Simulation summary

Formula & Space group & System & Theory & Result \\
\hline
trigonal Pu$_{2}$O$_{2}$Se & P$\bar{3}$m1 & - & r²SCAN & net magnetic moment μ 2.00 μB per atom \\
rhombohedral vanadium(III) sulfide & R$\bar{3}$c & - & r²SCAN & formation enthalpy -1.06 eV per atom \\
orthorhombic InAlPAs & Pmm2 & - & GLLB-SC & hole effective mass (harmonic mean over directions) 0.248 mₑ \\
orthorhombic LaNi$_{2}$AsN & Cmcm & sheared by +3% between the [001] and [010] axes & r²SCAN & power reflection coefficient at 589 nm 45.14 %; index of refraction at 589 nm 2.401; optical constant k at λ = 589 nm 2.437; index of refraction at 193 nm 2.082; optical constant k at λ = 193 nm 1.354 \\
tetragonal Fe$_{2}$PtAl$_{3}$ & P4/mmm & uniaxially strained by +1% along [100] & LDA & net magnetic moment μ 0.08 μB per atom \\
orthorhombic PbSnS$_{2}$ & Amm2 & - & r²SCAN & hole effective mass (harmonic mean over directions) 0.213 mₑ \\
rhombohedral LaCaPO & R$\bar{3}$m & - & PBEsol & cell volume per atom 22.1 Å³ per atom \\
monoclinic V$_{4}$Rh$_{4}$As$_{3}$P & Pm & - & HISS & calculated E$_{gap}$ 0.00 eV \\
trigonal SrZrP$_{2}$O$_{8}$ & P$\bar{3}$m1 & - & r²SCAN & hole effective mass (harmonic mean over directions) 2.240 mₑ \\
monoclinic Si$_{5}$Ge$_{6}$C & Pm & 6 GPa & rMS-RPBEl & density of states within about 0.4 eV of the Fermi energy 0.057 states/eV per atom \\
monoclinic CuZnGaSe$_{3}$ & Cm & 57% unlike-species pairs, Cm ordering & PBEsol & relative energy vs. the Cm ordering with 71% heteroatomic pairs 25.95 meV/atom \\
tetragonal AuCd$_{2}$GaS$_{4}$ & I$\bar{4}$2m & - & r²SCAN & hole effective mass (harmonic mean over directions) 0.407 mₑ \\